Computed values

Formula	Symmetry	Case	Theory	Remark	Result
C4H6N4O3Se2	P-1	-	r²SCAN+rVV10	-	atomic volume 10.9 Å^3/atom
tetragonal intermetallic PdCu$_8$	I4/mmm, #139	uniaxially strained by +2.4% along [001]	r2SCAN meta-GGA	-	calculated E$_{gap}$ 0.00 eV
orthorhombic hafnium tungsten nickel germanide Hf$_2$WNi$_4$Ge$_4$	Immm, #71	-	DFT (PBEsol)	-	atomic volume 14.1 Å^3/atom
orthorhombic intermetallic IrAu$_5$	Cmmm, #65	-	DFT (PBEsol)	-	N(E) within ~0.2 eV of E$_F$ 0.656 states/eV per atom
orthorhombic GaAl$_3$P$_2$Sb$_2$	Amm2, #38	under uniaxial strain of -3% in the [001] direction, other dimensions fixed	r2SCAN meta-GGA	-	calculated E$_g$ (direct) 0.828 eV
orthorhombic intermetallic ScRh$_4$In$_3$	Pmmm, #47	uniaxially strained by -3% along [010]	r2SCAN meta-GGA	-	longest Rh–neighbour distance in the first coordination sphere 3.429 Å; mean strain normal to the load axis 1.159 %
triclinic C$_7$H$_8$O$_2$Te	P$\bar{1}$, #2	P = 1 GPa	rVV10	without LO-TO splitting	highest optical phonon frequency at Γ 3151 1/cm
B2 RhIn	-	uniaxially strained by +1.5% along [111]	HSE06 hybrid DFT	-	calculated E$_{gap}$ 0.00 eV